Computed values

surface reaction Mo(C$_6$H$_6$)$_2$(ads) → Mo(C$_6$H$_6$)(ads) + C$_6$H$_6$(ads) on CO-covered Mo(321) (6.6 CO per nm²), slab cell with a surface area of 1.67 nm² by RPBE//rev-vdW-DF2 (remark: the saddle has no imaginary mode on a rigid slab; a lower path may have been missed) -> TS energy vs. gas-phase reactant 0.98 eV
reaction Ir(hfac)(CO)2* → Ir(CO)2* + hfac* on Ir(111) precovered with 5.6 CO per nm², 1.61 nm² cell, hfac: hexafluoroacetylacetonate by RPBE//rev-vdW-DF2 (remark: DFT didn't follow the whole path) -> TS energy vs. gas-phase reactant 3.11 eV
reaction chd* → cyclo[CH2CHCHCHCHCH]* + H* on Ru(0001) precovered with 1.3 dmbd per nm², 1.59 nm² cell, chd: 1,3-cyclohexadiene, dmbd: 2,3-dimethylbutadiene by rev-vdW-DF2 (remark: this method missed its lab check on clean surfaces' barriers; any barrier to entering the layer is left out) -> TS energy vs. gas-phase reactant -2.13 eV
reaction Rh(MeCp)(chd)* → Rh(chd)* + (MeCp)* on Rh(100), chd: 1,3-cyclohexadiene by optB88-vdW//rev-vdW-DF2 (remark: the same calculation in rev-vdW-DF2 missed its lab check; the path may rise further; only an estimate, as no saddle converged) -> TS energy vs. gas-phase reactant -1.55 eV